Calculated properties

compound  symmetry  case  theory  remark  result
wurtzite BeO  -  complex formed by oxygen-site fluorine and a hydrogen interstitial defect (F_O–H_i)  r²SCAN  some electrons of F_O–H_i(-4) may be the host's own; F_O–H_i(-4) may not be converged; some electrons of F_O(-3) may be the host's own  binding energy of the complex (positive = bound) for F_O⁻³ + H_i⁻¹ → (F_O-H_i)⁻⁴ -0.15 eV
rock salt MgO  -  complex formed by magnesium-site gallium and magnesium-site titanium (Ga_Mg–Ti_Mg)  PBE0  -  (+3/+2) level relative to the valence band maximum 2.99 eV; (+2/+1) level relative to the valence band maximum 4.93 eV; (+1/-1) level relative to the valence band maximum 5.95 eV
Mg4ZrN4  P-1  C on N's site, site 2i at 0.5 0.8 0.9  HSE  -  (+1/0) level relative to the valence band maximum 0.57 eV; donor ionization energy (+1/0) 1.84 eV; acceptor ionization energy (0/-1) 1.17 eV; (0/-1) level's depth below the conduction band minimum 1.23 eV
potassium indium bromide (KInBr3)  P-3  bromine-site selenium (Se_Br), at (x, y, z) = (0.09, 0.39, 0.12), Wyckoff 6g  r²SCAN+rVV10 with HSE06 band edges  -  ZPL position for electron capture by a center of charge 0 1.52 eV; reorganisation energy λ for electron capture by a centre of charge 0 0.71 eV; average phonon energy for electron capture in charge state 0 15 meV; lower bound on the HR factor for electron capture at charge 0 46.1; classical barrier for nonradiative electron capture in the 0 charge state 0.23 eV; photoluminescence peak energy for radiative recombination of a conduction-band electron with the defect in charge state 0 0.81 eV
Ga2O3  C2/m  B migration by the interstitial mechanism, β-phase, charge +3  r²SCAN  -  E_m along [0 1 0] 1.19 eV; upper bound on the migration barrier in the (2 0 -1) plane 1.64 eV; upper bound for the barrier height of long-range 3-D migration 2.00 eV
zinc blende Ge0.5Si0.5  F-43m  germanium-site sulfur (S_Ge), at the chemical potential limit most favorable to the defect  r²SCAN with HSE06 band edges  further charges may be stable  formation energy (E_F = E_g/2) 2.77 eV
potassium dysprosium sulfide (KDyS2)  R-3m  potassium-site barium (Ba_K)  r²SCAN+rVV10 with HSE06 band edges  4f levels left out  (+1/0) level relative to the valence band maximum 3.15 eV; donor ionization energy (+1/0) 0.06 eV
BaTi4O9  Pmmn  (011) surface, ending in BaO over O, from the bulk band edges  HSE  -  electron affinity 2.2 eV